Calculated properties

trigonal CsNiGaF6 (space group No. 149) by r2SCAN+U shifted to the HSE06 gap -> refractive index for 589 nm light polarised normal to the c axis 1.45, refractive index n_c at 589 nm 1.44
Na2CuScF7 (space group Pnma) by r2SCAN shifted to the HSE06 gap -> real part of the refractive index for E ∥ a at 589 nm 1.44, b-axis refractive index at 589 nm 1.45, refractive index n_c at 589 nm 1.43
Ruddlesden–Popper Sr3Ti2O7 (space group I4/mmm) by r2SCAN shifted to the HSE06 gap -> refractive index for 589 nm light polarised normal to the c axis 2.18, refractive index n_c at 589 nm 2.21
rhombohedral CrF3·9H2O (space group No. 146) by r2SCAN+U+rVV10 shifted to the HSE06 gap -> refractive index for 589 nm light polarised normal to the c axis 1.43, refractive index n_c at 589 nm 1.44
PtC10N2H8Br2Cl2 (space group P-1) by r2SCAN+rVV10 shifted to the HSE06 gap -> n(589 nm) nearly ⊥ bc 1.72, refractive index n at 5° from [010] (λ = 589 nm) 2.04, principal refractive index at 589 nm (axis inclined 11° to c) 2.17
monoclinic La2ZnS4 (space group No. 11) by r2SCAN shifted to the HSE06 gap -> b-axis refractive index at 589 nm 2.64, refractive index at 589 nm normal to the bc plane 2.73, refractive index n_c at 589 nm 2.79
monoclinic CsRbInCl3 (space group No. 12) by r2SCAN+rVV10 shifted to the HSE06 gap -> n(589 nm) nearly ⊥ bc 1.84, b-axis refractive index at 589 nm 1.86, principal refractive index at 589 nm (axis inclined 8° to c) 2.08
CsNa2CuCl4 (space group Cmcm) by r2SCAN+rVV10 shifted to the HSE06 gap -> real part of the refractive index for E ∥ a at 589 nm 1.71, b-axis refractive index at 589 nm 1.69, refractive index n_c at 589 nm 1.68